Simulation summary

We ran r2SCAN+rVV10 on the band of the O-H stretch of weakly hydrogen-bonded OH bonded to Si (2 modes per cell) at the reacting site after the step O-H* + O-MoCl4* → (O)2MoCl3* + HCl (earlier: MoCl5 binds at O-H and loses Cl as HCl) on amorphous SiO2 with 4.1 OH per nm² (1.5 nm² cell) (remark: such values missed their lab check in r2SCAN+rVV10; one small patch, and a learned potential made the glass; the product may have lower forms; rough for a hydrogen-bonded group) and found that its Morse-estimated fundamental ν01 is 3490 1/cm. We ran HSE06 on r2SCAN geometries on an O atom (bonded to 1 In and 2 Ga at 1.82 to 2.20 Å) in low-density a-InGaZnO₄ model with ρ = 5.53 g·cm⁻³ (defect-free, quenched sample 1) (remark: such values missed their lab check; a learned potential made the glass) and found that its ¹⁷O quadrupolar coupling constant C_Q is 6.54 MHz.